Calculated properties

SrPbZr₂O₆ (space group P4/mmm), in the SrPbTi₂O₆ lattice by SCAN => calculated smallest direct gap 3.998 eV
cristobalite-type BPO₄ by rSCAN => calculated smallest direct gap 8.461 eV